Within r2SCAN+rVV10, a free-standing (110) slab of monoclinic (P21/c) Hf0.5Zr0.5O2 with 8 cation layers (alternating Hf/Zr layers, coverage of 5 H2O per 38 Å² surface cell on each side) (remark: not checked against measurements; some molecules are loosely bound and turn easily; sensitive to the arrangement of H) is found to have an effective CN in cation plane 1, counted from the surface of higher vacuum energy of 6.7, an effective CN in cation plane 2, counted from the surface of higher vacuum energy of 6.8, an effective CN in cation plane 3, counted from the surface of higher vacuum energy of 6.7, an effective CN in cation plane 4, counted from the surface of higher vacuum energy of 6.7, an effective CN in cation plane 5, counted from the surface of higher vacuum energy of 6.8 and an effective CN in cation plane 6, counted from the surface of higher vacuum energy of 6.7.
Within r2SCAN+rVV10, an isolated slab with 8 metal-atom layers built from bulk ferroelectric Pca21 ZrO2 in the (110) orientation (polar c axis, 2×1 supercell, clean surfaces) (remark: not checked against measurements) is found to have an effective CN in cation plane 1, numbered from the surface inward and averaged over both faces of 5.2, an effective CN in cation plane 2, numbered from the surface inward and averaged over both faces of 6.6, an effective CN in cation plane 3, numbered from the surface inward and averaged over both faces of 6.8 and an effective CN in cation plane 4, numbered from the surface inward and averaged over both faces of 6.8.
Within r2SCAN+rVV10, an isolated slab with 7 metal-atom layers built from bulk ferroelectric Pca21 HfO2 in the (101) orientation (polar along c, both faces bare) (remark: not checked against measurements; it may have no barrier to the lower form; only metastable) is found to have an ECN of cation layer 1 from the P+ surface of 5.3, an ECN of cation layer 2 from the P+ surface of 6.6, an ECN of cation layer 3 from the P+ surface of 6.7, an ECN of cation layer 4 from the P+ surface of 6.6, an ECN of cation layer 5 from the P+ surface of 6.6 and an ECN of cation layer 6 from the P+ surface of 6.1.
Within r2SCAN+rVV10, a freestanding (001)-oriented film of TiO2 in the α-PbO2 structure (Pbcn, 4 cation layers thick) (indexing cell: 4.5 × 5.5 × 4.9 Å, adsorbates: none) (remark: not checked against measurements) is found to have an effective CN in cation plane 1, numbered from the surface inward and averaged over both faces of 4.2 and an effective CN in cation plane 2, numbered from the surface inward and averaged over both faces of 5.4.